NiSi64 (#215) by r²SCAN => energy separation between the two highest valence bands 0.00 eV
C12H14N2O4Zn (P-1) by r2SCAN+rVV10 => energy separation between the two highest valence bands 0.14 eV
trirutile lithium hexafluorogermanate by r²SCAN => energy separation between the two highest valence bands 0.06 eV
WInYO6 (#102) by r²SCAN => energy separation between the two highest valence bands 0.17 eV
Mo4UCaO16 (#13) by r²SCAN => energy separation between the two highest valence bands 0.00 eV
MgSn2Br6 (C2/m) by r2SCAN+rVV10 => energy separation between the two highest valence bands 0.01 eV
RbLiZrS3 (P21/m) by r²SCAN => energy separation between the two highest valence bands 0.00 eV
K6SnBr8 (R-3) by r2SCAN+rVV10 => energy separation between the two highest valence bands 0.74 eV